Computed values

We ran r2SCAN+D3(BJ) on PNO2Cl6 (#12) (remark: doubtful: it includes the strain energy of another functional's geometry) and found that its ΔE_f is -0.4 eV/atom.
When MoRhCoCu (#216) is calculated with PBEsol (remark: not the ground state), the ΔE_f is 0.1 eV/atom.
We ran r2SCAN on C6H12AgN2O8 (P-1) (remark: doubtful: it includes the strain energy of another functional's geometry) and found that its ΔE_f is -0.5 eV/atom.
We ran PET-MAD-S 1.6 (machine-learned potential) on RbCaClBr2 (Cmcm) and found that its ΔE_f is -2.4 eV/atom.
When NbCo4Al3 (#123) is calculated with PBEsol, the ΔE_f is -0.5 eV/atom.
When ordered MgS0.5Se0.5 (#141) is calculated with MACE-MPA-0 (machine-learned potential), the ΔE_f is -1.3 eV/atom.
When TaCu (#166) is calculated with HSE06 (remark: doubtful: it includes the strain energy of another functional's geometry), the ΔE_f is 0.3 eV/atom.
When ordered In2CS0.5Te0.25Se0.25 (#44) is calculated with HSE06 (remark: doubtful: it includes the strain energy of another functional's geometry), the ΔE_f is 0.5 eV/atom.
We ran PBEsol on AgAuCu2In8 (#139) and found that its ΔE_f is -0.1 eV/atom.
We ran PET-OMat-S (machine-learned potential) on In2B2Sb3As (#156) (remark: doubtful: it includes the strain energy of another functional's geometry) and found that its ΔE_f is 0.3 eV/atom.
When AgAlPbS4 (#5) is calculated with PET-OMAD-S (machine-learned potential), the ΔE_f is -0.4 eV/atom.
When Sc3PtAu2 (P4/mmm) is calculated with HSE06, the ΔE_f is -1.0 eV/atom.